Simulation summary

Task: estimate the r²SCAN+rVV10 result for Ge(100)-(2×1) passivated with one H per dimer atom, in which 1.6 H/nm² have been swapped for Br (A = 1.28 nm² per surface cell) (remark: this method missed its lab check on level shifts).
Answer: vacuum-level shift ΔE$_{vac}$ from the unmodified surface, with the slab-interior potential as reference 0.56 eV

Q: What does rev-vdW-DF2//r²SCAN+rVV10 give for tetragonal SrTiO$_{3}$(001) (SrO termination), clean at the outset, after O→Cl exchange of 5.0 O per nm² with 2 Cl per O removed (A = 1.21 nm² per surface cell) (remark: a rebuilt layer, which a real surface needn't reach)?
A: The vacuum-level shift ΔE$_{vac}$ from the unmodified surface, with the slab-interior potential as reference is 3.26 eV.

Q: What does r²SCAN+rVV10 give for 4H-SiC(000-1), with one H on each top C atom, after replacing 6.1 H per nm² by Cl (0.98 nm² cell) (remark: on the hexagonally stacked one of this polytype's two terraces; this method missed its lab check on level shifts)?
A: The vacuum-level shift ΔE$_{vac}$ from the unmodified surface, with the slab-interior potential as reference is 1.98 eV.